Simulation summary

trigonal ScInS2 (space group P-3m1, #164) / r²SCAN / ΔHf -1.48 eV/atom